DFT results

1. B19 PtMo, +3.6% shear strain between [010] and [001]: MEAM (force field) strain energy 3.058 meV/atom, tangential stress 1.823 GPa
2. NbF4 (I4/mmm, #139), -1% uniaxial strain along [100]: rVV10 cell volume per atom 13.3 Å3/atom
3. HgCa2I4 (R-3m, #166): optB86b-vdW ΔH_f -1.69 eV per atom
4. Zn3PbSSe3 (Pmm2, #25): PET-OMat-S (machine-learned potential) ΔH_f -0.59 eV per atom
5. YMn2Ga2C (P4/mmm), -2% uniaxial strain along [100]: PBEsol calculated electronic band gap 0.00 eV
6. Ba4N2HBr (R-3m), +1.5% biaxial strain in the (0001) plane: PBEsol strain energy 2.730 meV/atom, avg. in-plane stress (+ = tension) 1.124 GPa
7. La2AgSi (Fm-3m): MS-PBEl ΔH_f -0.42 eV per atom
8. Pd2PtTeS4Se (P1): r2SCAN+D3(BJ) density of states within about 0.4 eV of the Fermi energy 0.327 states/eV per atom, highest Γ-point phonon frequency of the simulation cell 320.0 cm-1, ΔE_mix vs. R3 Pt3TeS4Se and R3 Pd3TeS4Se 4.131 meV/atom
9. Ru2SrS4O2 (C2, #5), -1% biaxial strain in the (001) plane: r2SCAN+SOC cell volume per atom 18.8 Å3/atom
10. NiRhSr (Imma, #74): HSE06 ΔH_f -0.13 eV per atom
11. Zr2SiAsTe2 (P-4m2), +1.5% biaxial strain in the (001) plane: r2SCAN+D3(BJ) (remark: without LO-TO splitting) maximum zone-center phonon frequency (no LO-TO splitting) 343 cm-1
12. In2ScBN4 (C2/m, #12): PBEsol calculated smallest valence-to-conduction band gap at the same k-point 0.434 eV